Calculated properties

We ran r2SCAN+U on Co2Mn3Fe(PO4)6 in P1 and found that its stiffness coefficient c45 is 3.9 GPa, its stiffness coefficient c46 is -2.7 GPa and its stiffness coefficient c56 is 19.6 GPa.

When Sr3In2Sn4 in C2/m is calculated with DFT-r2SCAN, the resistivity–mean free path product along the worst axis is 67.1 ×10⁻¹⁶ Ω m².

When GeVTe4 in Cmc21 is calculated with r2SCAN+rVV10 shifted to the HSE06 gap, the RI at 589 nm (along a) is 4.36, the nb(589 nm) is 3.88 and the n (E ∥ c, λ = 589 nm) is 5.35.

When CaIr4In2Ge4 in I-42m is calculated with DFT-r2SCAN, the nearest-neighbour Ir–Ge distance is 2.36 Å, the nearest-neighbour Ir–In distance is 2.74 Å and the nearest-neighbour Ca–Ge distance is 3.19 Å.

We ran r2SCAN+rVV10 on PrTbH2Br4 in P-6m2 and found that its volume per atom is 23.3 Å³ per atom.

We ran DFT-r2SCAN on Gd2GaGe in Amm2 and found that its reflectance (λ = 450 nm) is 44 %, its reflectance (λ = 550 nm) is 45 %, its reflectance (λ = 633 nm) is 45 % and its reflectance (λ = 650 nm) is 45 %.

We ran DFT-r2SCAN on TiWP2 in Imm2 and found that its Ti 3d partial density of states at the Fermi level per eV per Ti atom is 0.15, its W 5d partial density of states at the Fermi level per eV per W atom is 0.13 and its P 3p partial density of states at the Fermi level per eV per P atom is 0.021.

When K2RaF4 in I41/amd is calculated with DFT-r2SCAN, the nearest-neighbour K–F distance is 2.64 Å and the nearest-neighbour Ra–F distance is 2.70 Å.

When GaPaV2O8 in Cmmm is calculated with DFT-r2SCAN, the magnetic moment per atom is 0.00 μ_B/atom.

We ran DFT-r2SCAN on Sc6In2BO in Fm-3m and found that its L* value is 79, its a* coordinate in CIELAB color space is -8, its CIELAB b* is -2 and its CIELAB chroma C* is 8.

We ran DFT-HSE06 on C26H38N6S2 in P-1 and found that its computed direct gap Eg^dir is 4.59 eV and its computed band gap with SOC is 4.55 eV.

When Ta7Nb2Pd in P-1 is calculated with DFT-r2SCAN, the 5d-projected electron count per Ta site in the occupied bands is 4.0, the normalized first moment of the occupied Ta 5d projected density of states about EF is -1.87 eV, the 4d-projected electron count per Nb site in the occupied bands is 4.3, the normalized first moment of the occupied Nb 4d projected density of states about EF is -1.73 eV, the 4d-projected electron count per Pd site in the occupied bands is 9.1 and the normalized first moment of the occupied Pd 4d projected density of states about EF is -3.86 eV.